Computed values

PBEsol + spin-orbit coupling + Landauer transport predicts that the Σ57 (445)[1-10] symmetric tilt grain boundary in fcc Ir (remark: the same calculation in r2SCAN missed its lab check) has a specific resistance of 0.435 fΩ m², a mean electron reflection probability of 44.3 % and a Landauer conductance per area of 1.019 ×10¹⁵ S/m².

r2SCAN + Landauer transport predicts that the fcc Rh(111) / 3.6 S atoms per nm² / fcc Rh(111) junction (listed from the bottom up, close-packed rows parallel, the two leads aligned) (remark: this method missed its lab check on sharp joins of pure metals; an idealized interface; it has moments that may be an artifact) has a specific resistance of 0.294 fΩ m², a mean electron reflection probability of 39.0 % and a Landauer conductance per area of 1.325 ×10¹⁵ S/m².